r²SCAN gives indium metal (I4/mmm, no. 139) (under biaxial strain of +3% in the (100) plane) (remark: doubtful) an energy relative to the unstrained cell of 10.20 meV/atom.
rev-vdW-DF2 gives HfNi₆Sn (P-6m2, no. 187) a density of states within about 0.2 eV of the Fermi level of 0.465 states/eV per atom.
r²SCAN predicts that BaLaNiO₄ (I4mm, no. 107) has a lowest optical phonon at the zone centre (negative if imaginary) of 102.2 cm⁻¹.
WC predicts that Co₉Ta₂Ti (P-3m1, no. 164) has a calculated band gap of 0.00 eV.